{"compound": "Na2PdSnSe4", "space_group": "I4/mcm", "system": "(100) surface", "method": "DFT-r2SCAN", "surface energy [J m⁻²]": 0.2}
{"compound": "monoclinic As₅B₄Ga", "space_group": "C2, #5", "system": "(001) surface plane", "method": "r2SCAN+rVV10", "surface energy [J m⁻²]": 1.3}
{"compound": "alpha-SnS", "space_group": "Pnma", "system": "(102) surface", "method": "r2SCAN+rVV10", "surface energy [J m⁻²]": 0.3}
{"compound": "cubic Bi₄Br₉Ca₁₂K₃Se₃", "space_group": "Pm-3n, #223", "system": "(110) surface plane", "method": "DFT-r2SCAN", "surface energy [J m⁻²]": 0.4}
{"compound": "tetragonal Al₃GeP₂", "space_group": "I-4m2, #119", "system": "(103) surface plane", "method": "DFT-r2SCAN", "surface energy [J m⁻²]": 1.1}
{"compound": "rhombohedral BaS₂Y", "space_group": "R-3m, #166", "system": "(0001) surface plane", "method": "DFT-PBEsol", "surface energy [J m⁻²]": 0.9}
{"compound": "tetragonal Mo₂Si₂Zn", "space_group": "P4/mbm, #127", "system": "(201) surface plane", "method": "DFT-r2SCAN", "surface energy [J m⁻²]": 1.9}
{"compound": "orthorhombic B₄Fe₃V", "space_group": "Pmm2, #25", "system": "(112) surface plane", "method": "DFT-r2SCAN", "surface energy [J m⁻²]": 2.8}
{"compound": "cubic PtRuSc₂", "space_group": "Fm-3m, #225", "system": "(331) surface plane", "method": "DFT-r2SCAN", "surface energy [J m⁻²]": 2.0}
{"compound": "tetragonal Hf₂Os₁₀Sc₅Ta₃", "space_group": "I4/mmm, #139", "system": "(116) surface plane", "method": "DFT-PBEsol", "surface energy [J m⁻²]": 3.1}
{"compound": "orthorhombic GaI₄In", "space_group": "Pnna, #52", "system": "(101) surface plane", "method": "r2SCAN+rVV10", "surface energy [J m⁻²]": 0.1}
{"compound": "hexagonal OsPZr", "space_group": "P-62m, #189", "system": "(11-21) surface plane", "method": "DFT-r2SCAN", "surface energy [J m⁻²]": 1.7}
{"compound": "tetragonal BeMg₁₅O₁₆", "space_group": "P4₂/mmc, #131", "system": "(110) surface plane", "method": "DFT-r2SCAN", "remark": "perhaps lowered by a distortion", "surface energy [J m⁻²]": 0.1}
{"compound": "Pt6GeSi", "space_group": "I-42m", "system": "(211) surface", "method": "DFT-r2SCAN", "surface energy [J m⁻²]": 1.5}
{"compound": "monoclinic Fe₃GaMn", "space_group": "P2₁/m, #11", "system": "(21-1) surface plane", "method": "DFT-r2SCAN", "surface energy [J m⁻²]": 1.9}
{"compound": "orthorhombic CsF₃GaH₂N", "space_group": "P2₁2₁2₁, #19", "system": "(001) surface plane", "method": "DFT-r2SCAN", "surface energy [J m⁻²]": 0.1}